Relaxed structures from a DFT study of V on Si's site at the threading edge (a-type) dislocation in SiC (P63mc)

They can include metastable forms and reference structures, such as a clean host or a free molecule. Learned potentials proposed many of the starting structures, and made any amorphous part.

The defect in the dipole's cell (C240Si239V, net moment 1 μB), relaxed in r2SCAN:
480
Lattice="13.9724 -16.1839 0.0157 16.7774 16.1839 -0.0009 0 0 10.0766" pbc="T T T"
Si 7.485 -5.978 0.006
Si 19.754 -5.731 0.013
Si 3.008 -3.274 0.007
Si 8.903 -3.332 0.009
Si 11.851 -3.2 0.008
Si 24.573 -3.048 0.013
Si 9.946 -0.523 0.006
Si 26.502 -0.407 0.018
Si 29.595 -0.442 0.014
Si 19.149 -0.269 0.029
Si 23.353 -0.295 0.041
Si 4.05 2.11 0.011
Si 7.651 2.101 0.023
Si 25.465 2.312 0.01
Si 22.571 2.525 0.009
Si 21.191 5.188 0.01
Si 16.811 13.043 0.001
Si 13.746 13.078 -0.001
Si 4.805 -0.775 0.077
Si 7.111 -0.802 0.111
C 18.824 -0.137 1.832
C 19.736 2.54 1.833
C 14.846 -13.967 1.901
C 10.428 -11.254 1.893
C 13.496 -11.277 1.9
C 16.631 -11.31 1.909
C 8.997 -8.6 1.886
C 12.038 -8.608 1.894
C 15.117 -8.59 1.901
C 18.236 -8.558 1.907
C 21.333 -8.529 1.91
C 7.483 -6.014 1.878
C 10.502 -5.966 1.888
C 13.529 -5.907 1.896
C 16.615 -5.846 1.899
C 19.76 -5.708 1.912
C 22.888 -5.723 1.908
C 5.957 -3.477 1.85
C 8.905 -3.366 1.885
C 3.022 -3.269 1.888
C 11.85 -3.226 1.896
C 14.881 -3.169 1.897
C 18.005 -3.06 1.902
C 24.615 -3.071 1.908
C 21.358 -2.848 1.906
C 7.292 -0.759 1.938
C 4.675 -0.685 1.927
C 1.836 -0.495 1.876
C 10.03 -0.544 1.885
C 12.963 -0.457 1.888
C 15.958 -0.395 1.89
C 26.541 -0.415 1.906
C 29.594 -0.447 1.9
C 23.478 -0.311 1.919
C 4.109 2.097 1.897
C 7.509 2.061 1.904
C 10.777 2.216 1.892
C 28.515 2.248 1.896
C 13.878 2.298 1.88
C 25.495 2.306 1.89
C 16.833 2.405 1.85
C 22.581 2.465 1.871
C 5.822 4.821 1.894
C 8.978 4.893 1.9
C 12.102 4.979 1.889
C 15.157 5.038 1.877
C 24.19 5.018 1.882
C 18.163 5.095 1.869
C 21.188 5.122 1.876
C 22.723 7.64 1.879
C 10.466 7.685 1.892
C 13.563 7.701 1.886
C 16.614 7.712 1.881
C 19.654 7.683 1.879
C 21.2 10.21 1.875
C 18.178 10.325 1.883
C 12.054 10.392 1.889
C 15.139 10.375 1.885
C 16.818 13.028 1.888
C 13.764 13.061 1.889
Si 18.364 1.537 2.447
Si 13.211 -14.862 2.529
Si 11.92 -12.164 2.528
Si 15.02 -12.184 2.525
Si 10.5 -9.495 2.527
Si 13.566 -9.496 2.527
Si 16.673 -9.49 2.527
Si 19.791 -9.501 2.526
Si 8.999 -6.864 2.524
Si 5.947 -6.826 2.523
Si 12.029 -6.84 2.526
Si 15.093 -6.788 2.526
Si 18.216 -6.703 2.528
Si 21.324 -6.66 2.531
Si 4.449 -4.255 2.516
Si 7.454 -4.298 2.516
Si 10.419 -4.214 2.523
Si 13.408 -4.122 2.524
Si 16.503 -4.041 2.526
Si 26.133 -4.002 2.535
Si 22.947 -3.876 2.542
Si 19.72 -3.815 2.541
Si 5.975 -1.776 2.512
Si 8.725 -1.62 2.522
Si 3.19 -1.507 2.534
Si 11.566 -1.44 2.52
Si 14.545 -1.381 2.517
Si 17.619 -1.287 2.522
Si 24.914 -1.299 2.541
Si 28.005 -1.348 2.533
Si 5.718 0.971 2.471
Si 9.287 1.179 2.505
Si 2.372 1.254 2.506
Si 12.438 1.319 2.51
Si 15.467 1.386 2.507
Si 23.935 1.449 2.531
Si 26.925 1.353 2.531
Si 21.115 1.528 2.514
Si 4.213 3.916 2.501
Si 7.423 3.899 2.5
Si 10.593 4.022 2.509
Si 13.681 4.09 2.51
Si 25.65 4.07 2.525
Si 16.697 4.162 2.501
Si 22.653 4.196 2.523
Si 19.694 4.254 2.497
Si 8.928 6.733 2.515
Si 12.033 6.785 2.515
Si 15.1 6.811 2.514
Si 18.133 6.831 2.517
Si 21.183 6.835 2.525
Si 24.232 6.754 2.523
Si 19.666 9.408 2.521
Si 10.472 9.513 2.517
Si 13.585 9.487 2.517
Si 16.641 9.467 2.519
Si 15.256 12.146 2.519
Si 18.268 12.075 2.521
Si 17.064 14.803 2.517
Si 21.756 -0.994 2.621
C 5.956 -1.865 4.329
C 18.295 1.476 4.33
C 21.115 1.705 4.339
C 13.254 -14.867 4.429
C 11.941 -12.172 4.423
C 15.037 -12.188 4.425
C 10.507 -9.505 4.418
C 13.574 -9.502 4.423
C 16.678 -9.493 4.429
C 19.793 -9.516 4.435
C 9.003 -6.874 4.408
C 12.028 -6.852 4.417
C 5.945 -6.831 4.403
C 15.09 -6.794 4.426
C 18.216 -6.712 4.435
C 21.326 -6.677 4.438
C 4.442 -4.282 4.388
C 7.455 -4.327 4.393
C 10.416 -4.24 4.406
C 13.389 -4.135 4.419
C 16.488 -4.044 4.43
C 26.155 -4.007 4.436
C 19.725 -3.826 4.446
C 8.753 -1.697 4.402
C 3.232 -1.529 4.409
C 11.53 -1.466 4.415
C 14.514 -1.4 4.412
C 28.046 -1.357 4.428
C 17.612 -1.302 4.409
C 24.935 -1.298 4.432
C 5.659 1.054 4.416
C 9.264 1.178 4.422
C 2.408 1.258 4.418
C 12.392 1.307 4.416
C 26.959 1.345 4.425
C 15.427 1.372 4.409
C 23.941 1.431 4.423
C 4.215 3.925 4.412
C 7.413 3.871 4.415
C 10.58 4.009 4.413
C 13.663 4.074 4.41
C 16.68 4.148 4.4
C 25.663 4.058 4.42
C 22.675 4.221 4.401
C 19.671 4.311 4.36
C 8.923 6.715 4.418
C 12.029 6.771 4.415
C 15.095 6.8 4.409
C 18.121 6.833 4.402
C 21.182 6.839 4.403
C 24.239 6.758 4.409
C 19.662 9.4 4.399
C 10.479 9.493 4.422
C 13.592 9.479 4.414
C 16.645 9.463 4.406
C 15.28 12.138 4.411
C 18.285 12.066 4.401
C 17.111 14.788 4.413
C 22.964 -3.92 4.451
C 21.769 -1.157 4.452
Si 14.874 -13.973 5.049
Si 10.441 -11.265 5.048
Si 13.51 -11.285 5.046
Si 16.636 -11.315 5.041
Si 9.002 -8.604 5.046
Si 12.041 -8.617 5.046
Si 15.118 -8.596 5.045
Si 18.236 -8.57 5.046
Si 21.333 -8.542 5.047
Si 7.48 -6.031 5.043
Si 10.498 -5.981 5.045
Si 13.519 -5.917 5.045
Si 16.609 -5.852 5.047
Si 19.761 -5.726 5.045
Si 5.953 -3.522 5.047
Si 8.896 -3.421 5.049
Si 3.046 -3.283 5.035
Si 11.822 -3.243 5.043
Si 14.852 -3.178 5.043
Si 17.999 -3.072 5.049
Si 4.789 -0.702 5.002
Si 12.906 -0.472 5.045
Si 15.916 -0.396 5.037
Si 23.44 -0.324 5.042
Si 18.931 -0.165 5.033
Si 7.499 2.019 5.039
Si 4.108 2.111 5.023
Si 10.753 2.21 5.037
Si 13.846 2.284 5.038
Si 16.821 2.396 5.044
V 19.713 2.5 5.036
Si 5.82 4.808 5.031
Si 8.969 4.869 5.027
Si 12.092 4.965 5.032
Si 15.145 5.026 5.033
Si 24.207 5.024 5.046
Si 18.146 5.095 5.036
Si 21.188 5.113 5.031
Si 22.723 7.637 5.043
Si 10.468 7.668 5.033
Si 13.563 7.693 5.035
Si 16.611 7.71 5.036
Si 19.651 7.679 5.038
Si 21.197 10.198 5.04
Si 18.187 10.32 5.036
Si 12.065 10.387 5.037
Si 15.15 10.371 5.037
Si 16.849 13.021 5.037
Si 13.795 13.058 5.036
Si 22.903 -5.748 5.05
Si 24.634 -3.071 5.054
Si 21.406 -2.895 5.057
Si 7.266 -1.02 5.098
Si 9.963 -0.561 5.063
Si 1.911 -0.504 5.058
Si 29.649 -0.454 5.056
Si 26.579 -0.423 5.051
Si 28.543 2.238 5.051
Si 25.506 2.289 5.055
Si 22.587 2.498 5.058
C 14.865 -13.968 6.943
C 13.504 -11.272 6.936
C 16.628 -11.307 6.937
C 10.439 -11.249 6.934
C 9.006 -8.58 6.926
C 12.04 -8.598 6.933
C 15.116 -8.587 6.938
C 18.236 -8.573 6.945
C 21.334 -8.543 6.947
C 7.485 -5.999 6.917
C 10.495 -5.947 6.926
C 13.521 -5.899 6.934
C 16.614 -5.848 6.943
C 19.753 -5.737 6.947
C 5.953 -3.499 6.908
C 8.87 -3.35 6.915
C 3.04 -3.281 6.905
C 11.816 -3.219 6.927
C 14.861 -3.166 6.933
C 18.004 -3.073 6.944
C 5.131 -0.784 6.876
C 6.771 -0.808 6.89
C 2.035 -0.51 6.94
C 9.807 -0.548 6.94
C 12.873 -0.466 6.93
C 29.678 -0.452 6.943
C 15.916 -0.414 6.919
C 26.599 -0.421 6.941
C 18.95 -0.313 6.89
C 23.553 -0.337 6.923
C 4.108 2.115 6.927
C 7.587 2.091 6.936
C 10.798 2.23 6.932
C 28.54 2.245 6.939
C 13.88 2.292 6.926
C 25.518 2.3 6.939
C 16.876 2.361 6.919
C 22.634 2.546 6.91
C 5.831 4.8 6.932
C 8.996 4.904 6.923
C 12.111 4.987 6.924
C 15.167 5.032 6.92
C 18.162 5.115 6.912
C 24.209 5.054 6.924
C 21.185 5.168 6.902
C 10.47 7.687 6.929
C 13.568 7.706 6.925
C 16.615 7.725 6.919
C 19.649 7.707 6.913
C 22.726 7.669 6.917
C 21.197 10.221 6.913
C 18.183 10.336 6.916
C 12.054 10.399 6.931
C 15.146 10.385 6.924
C 16.847 13.032 6.92
C 13.779 13.066 6.926
C 22.88 -5.729 6.953
C 24.598 -3.062 6.952
C 21.311 -2.87 6.964
C 19.76 2.569 6.971
Si 4.578 -2.493 7.547
Si 13.355 -13.05 7.569
Si 16.521 -13.11 7.57
Si 11.99 -10.37 7.567
Si 15.082 -10.39 7.566
Si 18.229 -10.428 7.567
Si 8.966 -10.315 7.569
Si 7.491 -7.714 7.565
Si 10.522 -7.704 7.566
Si 13.567 -7.691 7.565
Si 16.661 -7.67 7.566
Si 19.777 -7.605 7.567
Si 22.877 -7.58 7.571
Si 5.957 -5.183 7.564
Si 8.963 -5.096 7.568
Si 11.968 -5.005 7.563
Si 15.023 -4.966 7.563
Si 18.135 -4.887 7.565
Si 24.488 -4.86 7.57
Si 21.312 -4.763 7.573
Si 7.341 -2.546 7.57
Si 10.246 -2.33 7.564
Si 13.257 -2.257 7.56
Si 16.333 -2.201 7.558
Si 26.253 -2.192 7.571
Si 19.518 -2.075 7.555
Si 23.073 -2.078 7.576
Si 3.756 0.341 7.567
Si 8.088 0.338 7.586
Si 0.559 0.445 7.561
Si 11.235 0.453 7.567
Si 14.299 0.512 7.56
Si 25.157 0.533 7.572
Si 28.207 0.477 7.572
Si 17.307 0.591 7.55
Si 22.342 0.844 7.559
Si 20.134 0.872 7.56
Si 5.84 2.93 7.569
Si 9.127 3.095 7.557
Si 12.28 3.195 7.557
Si 27.072 3.17 7.571
Si 15.322 3.257 7.555
Si 24.135 3.324 7.57
Si 18.252 3.39 7.562
Si 21.213 3.482 7.574
Si 7.389 5.78 7.553
Si 10.521 5.867 7.553
Si 13.616 5.92 7.554
Si 16.644 5.974 7.555
Si 19.663 5.992 7.558
Si 22.718 5.957 7.563
Si 21.19 8.51 7.56
Si 12.021 8.601 7.555
Si 15.099 8.614 7.556
Si 18.144 8.592 7.556
Si 19.728 11.159 7.557
Si 13.634 11.288 7.556
Si 16.704 11.263 7.556
Si 18.423 13.901 7.556
Si 15.379 13.959 7.555
C 8.953 -10.311 9.45
C 7.493 -7.698 9.444
C 5.961 -5.152 9.435
C 4.522 -2.479 9.429
C 7.399 -2.504 9.436
C 3.567 0.369 9.436
C 8.286 0.377 9.442
C 11.344 0.476 9.449
C 17.439 0.607 9.43
C 22.044 0.848 9.447
C 20.416 0.874 9.445
C 15.361 3.275 9.435
C 24.097 3.323 9.441
C 18.292 3.39 9.425
C 21.208 3.523 9.431
C 13.629 5.931 9.448
C 16.657 5.979 9.439
C 19.666 6.007 9.436
C 22.722 5.973 9.439
C 21.195 8.521 9.441
C 15.097 8.621 9.448
C 18.141 8.599 9.444
C 19.715 11.164 9.446
C 16.688 11.272 9.449
C 18.373 13.913 9.447
C 14.434 -15.726 9.461
C 16.493 -13.1 9.473
C 13.319 -13.04 9.465
C 11.976 -10.361 9.46
C 15.072 -10.382 9.468
C 18.229 -10.428 9.474
C 10.523 -7.696 9.454
C 13.568 -7.68 9.462
C 16.665 -7.663 9.468
C 19.776 -7.594 9.475
C 22.876 -7.573 9.475
C 8.98 -5.078 9.45
C 11.983 -4.988 9.458
C 15.04 -4.951 9.462
C 18.145 -4.873 9.468
C 24.476 -4.854 9.471
C 21.31 -4.76 9.481
C 10.297 -2.305 9.453
C 13.308 -2.239 9.457
C 16.381 -2.183 9.461
C 26.208 -2.185 9.471
C 19.565 -2.061 9.476
C 23.025 -2.08 9.48
C 14.39 0.53 9.45
C 25.033 0.55 9.468
C 28.126 0.488 9.465
C 5.845 2.889 9.467
C 9.159 3.112 9.464
C 12.32 3.211 9.453
C 27.035 3.183 9.457
C 7.39 5.782 9.461
C 10.532 5.878 9.457
C 12.02 8.609 9.453
C 13.617 11.295 9.452
C 15.333 13.967 9.45
Si 14.815 -13.963 10.088
Si 13.483 -11.266 10.086
Si 16.613 -11.302 10.088
Si 10.419 -11.24 10.086
Si 8.998 -8.574 10.084
Si 12.035 -8.591 10.084
Si 15.112 -8.58 10.084
Si 18.235 -8.567 10.085
Si 21.334 -8.532 10.088
Si 10.503 -5.94 10.083
Si 13.532 -5.887 10.082
Si 16.623 -5.837 10.081
Si 22.879 -5.722 10.087
Si 5.953 -3.436 10.065
Si 14.896 -3.148 10.081
Si 18.032 -3.052 10.08
Si 21.314 -2.887 10.086
Si 1.904 -0.498 10.07
Si 12.961 -0.447 10.079
Si 16.018 -0.389 10.077
Si 10.851 2.244 10.077
Si 13.933 2.308 10.07
Si 28.49 2.253 10.087
Si 16.925 2.379 10.052
Si 19.815 2.557 10.054
Si 5.831 4.8 10.071
Si 9.011 4.918 10.077
Si 12.13 5 10.073
Si 15.185 5.046 10.068
Si 24.188 5.049 10.084
Si 18.185 5.118 10.072
Si 10.475 7.697 10.073
Si 13.571 7.716 10.072
Si 16.62 7.728 10.075
Si 19.654 7.719 10.079
Si 22.729 7.678 10.081
Si 21.202 10.241 10.079
Si 18.173 10.34 10.078
Si 12.045 10.41 10.072
Si 15.135 10.392 10.075

The defect in the dipole's cell (C240Si239V, net moment 1 μB), relaxed in r2SCAN:
480
Lattice="13.9724 -16.1839 0.0157 16.7774 16.1839 -0.0009 0 0 10.0766" pbc="T T T"
Si 3.012 -3.267 0.006
Si 8.908 -3.336 0.008
Si 11.856 -3.203 0.008
Si 9.95 -0.53 0.008
Si 12.963 -0.449 0.006
Si 16.024 -0.385 0.008
Si 26.494 -0.404 0.013
Si 23.333 -0.293 0.019
Si 4.046 2.112 0.009
Si 7.645 2.095 0.023
Si 10.845 2.235 0.004
Si 9.004 4.909 0.002
Si 21.184 5.194 0.007
Si 13.553 7.708 0.008
Si 16.616 7.728 0.006
Si 15.128 10.405 0.006
Si 16.814 13.051 0.001
Si 4.812 -0.77 0.076
Si 7.119 -0.806 0.112
Si 19.166 -0.249 0.071
C 5.962 -3.471 1.85
C 19.71 2.604 1.841
C 14.84 -13.963 1.899
C 10.424 -11.253 1.889
C 13.493 -11.274 1.898
C 16.625 -11.309 1.908
C 8.999 -8.596 1.883
C 12.038 -8.607 1.892
C 15.117 -8.587 1.9
C 18.233 -8.563 1.907
C 21.33 -8.543 1.91
C 7.486 -6.012 1.876
C 10.507 -5.967 1.886
C 13.533 -5.906 1.895
C 16.622 -5.842 1.899
C 22.9 -5.762 1.907
C 19.763 -5.726 1.912
C 8.914 -3.373 1.883
C 3.027 -3.26 1.888
C 11.857 -3.229 1.896
C 14.891 -3.166 1.897
C 18.027 -3.051 1.903
C 24.613 -3.08 1.908
C 21.386 -2.948 1.894
C 7.311 -0.769 1.934
C 4.684 -0.675 1.927
C 10.039 -0.552 1.886
C 1.839 -0.489 1.875
C 12.973 -0.46 1.891
C 15.982 -0.393 1.895
C 26.525 -0.412 1.901
C 29.589 -0.441 1.898
C 23.421 -0.313 1.903
C 18.966 -0.124 1.89
C 4.099 2.103 1.896
C 7.495 2.054 1.904
C 10.77 2.206 1.895
C 13.877 2.296 1.884
C 25.481 2.303 1.883
C 28.509 2.251 1.892
C 16.848 2.403 1.863
C 22.587 2.486 1.855
C 5.815 4.816 1.894
C 8.972 4.882 1.902
C 12.097 4.967 1.893
C 15.153 5.038 1.881
C 24.193 5.027 1.876
C 18.146 5.119 1.869
C 21.179 5.137 1.879
C 22.725 7.648 1.877
C 10.464 7.667 1.894
C 13.553 7.694 1.897
C 16.613 7.721 1.889
C 19.653 7.696 1.876
C 21.203 10.218 1.874
C 18.18 10.336 1.881
C 12.055 10.385 1.889
C 15.138 10.389 1.893
C 16.822 13.038 1.886
C 13.763 13.067 1.886
Si 13.206 -14.857 2.527
Si 11.917 -12.162 2.525
Si 15.015 -12.181 2.524
Si 10.499 -9.494 2.524
Si 13.565 -9.494 2.526
Si 16.67 -9.491 2.526
Si 19.787 -9.509 2.527
Si 9.002 -6.862 2.523
Si 5.949 -6.82 2.522
Si 12.033 -6.841 2.524
Si 15.098 -6.784 2.525
Si 18.217 -6.71 2.527
Si 21.327 -6.681 2.533
Si 7.458 -4.297 2.515
Si 4.453 -4.247 2.515
Si 10.427 -4.218 2.521
Si 13.417 -4.121 2.523
Si 16.516 -4.031 2.524
Si 26.14 -4.007 2.534
Si 22.971 -3.94 2.549
Si 19.726 -3.846 2.541
Si 5.985 -1.769 2.511
Si 8.736 -1.631 2.52
Si 3.196 -1.498 2.534
Si 11.575 -1.443 2.52
Si 14.564 -1.377 2.513
Si 24.903 -1.304 2.544
Si 28 -1.343 2.532
Si 17.682 -1.25 2.5
Si 5.695 0.989 2.473
Si 9.277 1.165 2.505
Si 2.366 1.26 2.506
Si 12.436 1.315 2.512
Si 15.472 1.389 2.507
Si 23.92 1.445 2.534
Si 26.918 1.358 2.528
Si 18.393 1.535 2.48
Si 4.205 3.918 2.502
Si 7.414 3.893 2.501
Si 10.587 4.011 2.512
Si 13.678 4.087 2.514
Si 25.645 4.07 2.523
Si 16.694 4.164 2.507
Si 22.657 4.229 2.529
Si 19.666 4.305 2.524
Si 8.924 6.719 2.518
Si 12.027 6.769 2.519
Si 15.098 6.811 2.516
Si 18.13 6.849 2.516
Si 24.233 6.762 2.522
Si 21.183 6.85 2.522
Si 19.667 9.419 2.52
Si 10.481 9.488 2.52
Si 13.587 9.485 2.518
Si 16.642 9.479 2.516
Si 18.271 12.085 2.521
Si 15.26 12.16 2.517
Si 17.065 14.811 2.516
Si 21.1 1.823 2.647
Si 21.885 -1.258 2.659
C 5.962 -1.858 4.327
C 13.257 -14.862 4.426
C 11.94 -12.169 4.421
C 15.034 -12.185 4.424
C 10.507 -9.503 4.415
C 13.574 -9.5 4.421
C 16.676 -9.493 4.428
C 19.789 -9.523 4.435
C 9.005 -6.872 4.406
C 12.032 -6.852 4.416
C 5.946 -6.83 4.401
C 15.094 -6.792 4.425
C 18.218 -6.716 4.434
C 21.328 -6.694 4.439
C 4.447 -4.275 4.387
C 7.458 -4.327 4.391
C 10.423 -4.244 4.405
C 13.396 -4.136 4.419
C 16.498 -4.041 4.429
C 26.165 -4.019 4.435
C 19.736 -3.834 4.444
C 8.761 -1.708 4.4
C 3.24 -1.52 4.408
C 11.532 -1.471 4.414
C 14.507 -1.404 4.411
C 28.062 -1.354 4.425
C 17.605 -1.303 4.396
C 21.971 -1.286 4.406
C 24.981 -1.308 4.428
C 5.647 1.063 4.417
C 9.253 1.168 4.423
C 2.405 1.264 4.416
C 12.382 1.304 4.418
C 26.972 1.348 4.421
C 15.409 1.379 4.412
C 23.972 1.421 4.412
C 18.311 1.575 4.392
C 21.124 1.681 4.385
C 4.209 3.926 4.412
C 7.406 3.864 4.415
C 10.572 3.999 4.416
C 13.658 4.072 4.415
C 25.662 4.059 4.416
C 16.673 4.161 4.406
C 22.673 4.219 4.404
C 19.653 4.286 4.4
C 8.918 6.703 4.42
C 12.023 6.754 4.415
C 15.092 6.802 4.409
C 18.127 6.841 4.392
C 21.179 6.84 4.399
C 24.239 6.76 4.406
C 19.665 9.408 4.398
C 10.491 9.468 4.424
C 13.598 9.474 4.417
C 16.65 9.473 4.4
C 18.29 12.075 4.401
C 15.288 12.153 4.402
C 17.12 14.797 4.411
C 22.986 -3.98 4.457
Si 14.873 -13.969 5.047
Si 10.439 -11.263 5.045
Si 13.508 -11.282 5.044
Si 16.632 -11.313 5.041
Si 9.002 -8.603 5.043
Si 12.041 -8.617 5.044
Si 15.118 -8.594 5.044
Si 18.234 -8.574 5.046
Si 21.328 -8.555 5.049
Si 7.482 -6.031 5.042
Si 10.501 -5.983 5.044
Si 13.523 -5.918 5.043
Si 16.613 -5.852 5.045
Si 19.765 -5.737 5.046
Si 5.958 -3.518 5.045
Si 8.902 -3.428 5.049
Si 3.052 -3.275 5.035
Si 11.827 -3.246 5.042
Si 14.858 -3.18 5.043
Si 18.009 -3.07 5.048
Si 4.797 -0.694 5.002
Si 12.899 -0.472 5.047
Si 15.871 -0.379 5.046
Si 26.598 -0.423 5.046
Si 23.49 -0.344 5.027
Si 7.487 2.011 5.039
Si 4.101 2.116 5.023
Si 10.742 2.2 5.039
Si 28.546 2.241 5.048
Si 13.833 2.284 5.042
Si 25.515 2.287 5.048
Si 16.794 2.412 5.048
Si 22.595 2.462 5.031
Si 19.729 2.552 5.036
Si 5.814 4.803 5.031
Si 8.962 4.859 5.029
Si 12.084 4.953 5.037
Si 15.139 5.031 5.038
Si 24.201 5.024 5.043
Si 18.144 5.112 5.039
Si 21.177 5.116 5.031
Si 22.722 7.637 5.04
Si 10.466 7.65 5.037
Si 13.556 7.685 5.031
Si 16.615 7.716 5.016
Si 19.652 7.686 5.037
Si 21.201 10.203 5.039
Si 18.191 10.329 5.036
Si 12.071 10.376 5.038
Si 15.157 10.383 5.021
Si 16.857 13.032 5.036
Si 13.802 13.06 5.034
Si 22.915 -5.785 5.056
Si 24.646 -3.084 5.05
Si 21.443 -2.939 5.064
Si 7.279 -1.031 5.1
Si 9.964 -0.568 5.063
Si 1.917 -0.497 5.057
Si 29.656 -0.449 5.053
Si 18.677 -0.057 5.104
C 14.863 -13.964 6.941
C 13.502 -11.27 6.934
C 16.625 -11.306 6.936
C 10.437 -11.248 6.931
C 9.007 -8.579 6.923
C 12.041 -8.598 6.931
C 15.116 -8.586 6.937
C 18.232 -8.576 6.945
C 21.326 -8.552 6.948
C 7.488 -5.999 6.916
C 10.499 -5.949 6.925
C 13.525 -5.898 6.933
C 16.617 -5.847 6.942
C 19.754 -5.744 6.946
C 5.958 -3.497 6.906
C 8.875 -3.355 6.914
C 3.048 -3.272 6.905
C 11.82 -3.222 6.926
C 14.866 -3.165 6.933
C 18.01 -3.069 6.943
C 24.6 -3.067 6.949
C 5.138 -0.78 6.876
C 6.777 -0.808 6.888
C 9.807 -0.556 6.94
C 2.042 -0.499 6.939
C 12.87 -0.469 6.932
C 15.908 -0.408 6.925
C 26.6 -0.417 6.938
C 29.679 -0.445 6.941
C 18.944 -0.304 6.889
C 23.552 -0.338 6.913
C 4.105 2.118 6.927
C 7.58 2.087 6.937
C 10.787 2.217 6.935
C 28.538 2.249 6.936
C 13.871 2.291 6.932
C 25.515 2.301 6.933
C 16.859 2.372 6.928
C 22.627 2.548 6.895
C 19.737 2.585 6.898
C 5.826 4.796 6.933
C 8.987 4.894 6.924
C 12.094 4.961 6.929
C 15.159 5.033 6.925
C 18.155 5.123 6.916
C 24.206 5.057 6.921
C 21.18 5.176 6.9
C 10.45 7.674 6.932
C 13.491 7.651 6.914
C 16.662 7.716 6.884
C 19.657 7.716 6.912
C 22.728 7.672 6.915
C 21.203 10.227 6.912
C 18.192 10.348 6.917
C 12.056 10.393 6.933
C 15.177 10.465 6.895
C 13.779 13.074 6.924
C 16.863 13.055 6.92
C 22.882 -5.747 6.956
C 21.319 -2.884 6.965
Si 4.586 -2.488 7.546
Si 22.33 0.846 7.535
Si 20.117 0.905 7.544
Si 21.194 3.482 7.547
Si 16.518 -13.109 7.57
Si 13.352 -13.048 7.568
Si 11.987 -10.369 7.565
Si 15.079 -10.389 7.565
Si 18.225 -10.431 7.567
Si 8.963 -10.314 7.565
Si 7.492 -7.713 7.562
Si 10.523 -7.704 7.564
Si 13.567 -7.691 7.564
Si 16.661 -7.67 7.565
Si 19.773 -7.613 7.567
Si 22.866 -7.594 7.575
Si 5.962 -5.18 7.563
Si 8.966 -5.099 7.567
Si 11.971 -5.007 7.563
Si 15.027 -4.965 7.563
Si 18.139 -4.887 7.564
Si 24.488 -4.867 7.569
Si 21.316 -4.779 7.572
Si 7.348 -2.548 7.569
Si 10.25 -2.335 7.564
Si 13.26 -2.259 7.561
Si 16.336 -2.199 7.562
Si 26.252 -2.188 7.568
Si 19.525 -2.074 7.555
Si 23.076 -2.081 7.569
Si 3.76 0.345 7.566
Si 8.09 0.335 7.586
Si 0.561 0.45 7.56
Si 11.23 0.445 7.569
Si 14.288 0.514 7.568
Si 25.153 0.535 7.566
Si 28.206 0.481 7.57
Si 17.28 0.614 7.577
Si 5.834 2.927 7.569
Si 9.118 3.087 7.559
Si 12.267 3.18 7.562
Si 27.068 3.172 7.567
Si 15.312 3.26 7.565
Si 24.125 3.325 7.559
Si 18.25 3.394 7.559
Si 7.382 5.771 7.554
Si 10.512 5.853 7.556
Si 13.596 5.895 7.56
Si 16.636 5.979 7.559
Si 19.659 6 7.557
Si 22.715 5.958 7.56
Si 21.196 8.516 7.559
Si 11.998 8.591 7.557
V 15.075 8.626 7.558
Si 18.154 8.604 7.559
Si 19.737 11.167 7.556
Si 13.634 11.293 7.555
Si 16.723 11.291 7.558
Si 18.434 13.915 7.555
Si 15.385 13.967 7.554
C 8.951 -10.308 9.447
C 7.493 -7.696 9.442
C 5.965 -5.149 9.434
C 8.983 -5.081 9.449
C 4.527 -2.474 9.429
C 7.405 -2.506 9.434
C 3.57 0.371 9.435
C 8.29 0.375 9.442
C 17.443 0.614 9.443
C 20.404 0.897 9.428
C 22.036 0.857 9.428
C 15.357 3.276 9.444
C 24.092 3.327 9.433
C 18.289 3.396 9.423
C 21.197 3.532 9.414
C 16.649 5.983 9.442
C 19.661 6.016 9.436
C 22.717 5.977 9.437
C 21.196 8.527 9.44
C 18.136 8.605 9.446
C 19.717 11.171 9.445
C 18.378 13.92 9.446
C 15.333 13.972 9.449
C 14.434 -15.723 9.46
C 16.488 -13.099 9.472
C 13.315 -13.038 9.463
C 11.974 -10.361 9.457
C 15.069 -10.381 9.466
C 18.225 -10.431 9.474
C 10.524 -7.696 9.452
C 13.568 -7.679 9.461
C 16.665 -7.662 9.467
C 19.773 -7.602 9.475
C 22.871 -7.587 9.477
C 11.987 -4.989 9.457
C 15.044 -4.951 9.461
C 18.151 -4.872 9.468
C 24.473 -4.859 9.471
C 21.314 -4.779 9.477
C 10.302 -2.309 9.453
C 13.313 -2.241 9.458
C 16.388 -2.181 9.463
C 26.204 -2.183 9.468
C 19.579 -2.053 9.48
C 23.023 -2.086 9.475
C 11.345 0.47 9.45
C 14.39 0.53 9.455
C 25.024 0.549 9.464
C 28.122 0.49 9.463
C 5.839 2.886 9.467
C 9.154 3.106 9.466
C 12.313 3.202 9.457
C 27.03 3.184 9.453
C 7.385 5.774 9.462
C 10.526 5.868 9.46
C 13.617 5.923 9.455
C 12.006 8.603 9.457
C 15.082 8.623 9.525
C 13.612 11.301 9.451
C 16.688 11.281 9.452
Si 14.811 -13.96 10.086
Si 13.48 -11.264 10.084
Si 16.608 -11.301 10.087
Si 10.415 -11.239 10.082
Si 8.998 -8.573 10.081
Si 12.035 -8.591 10.082
Si 15.112 -8.579 10.083
Si 18.232 -8.571 10.085
Si 21.329 -8.543 10.089
Si 7.487 -5.977 10.081
Si 10.506 -5.941 10.082
Si 13.535 -5.887 10.081
Si 16.627 -5.835 10.081
Si 19.755 -5.742 10.088
Si 22.882 -5.74 10.085
Si 5.958 -3.433 10.065
Si 14.903 -3.147 10.081
Si 24.572 -3.052 10.087
Si 18.045 -3.046 10.08
Si 21.322 -2.912 10.073
Si 1.907 -0.493 10.069
Si 29.593 -0.438 10.088
Si 13.93 2.307 10.076
Si 25.457 2.314 10.08
Si 28.485 2.256 10.084
Si 16.926 2.384 10.065
Si 22.561 2.533 10.062
Si 19.811 2.574 10.058
Si 5.826 4.795 10.071
Si 12.122 4.989 10.078
Si 15.179 5.046 10.073
Si 18.18 5.124 10.071
Si 24.185 5.053 10.076
Si 10.467 7.685 10.075
Si 19.652 7.728 10.078
Si 22.728 7.683 10.079
Si 21.204 10.247 10.078
Si 18.173 10.348 10.077
Si 12.042 10.405 10.073
Si 13.744 13.084 10.073
